DFT results

crystal & symmetry & theory & remark & calculated density [g cm⁻³] \\
\hline
tetragonal Ga$_{10}$NiY$_{2}$ & I4/mmm, tetragonal & r2SCAN meta-GGA & - & 6.58 \\
orthorhombic AuIr$_{2}$La$_{2}$ & Immm, orthorhombic & r2SCAN meta-GGA & elastically unstable & 12.6 \\